When SnSi5C6 in Pm, No. 6 is calculated with DFT (PBE), the hole effective mass (harmonic mean over directions) is 0.575 m0.
We ran DFT (PBE) on the (110) face of PtSn4-type IrSn4 (d_slab = 11.3 Å) and found that its work function φ is 4.13 eV.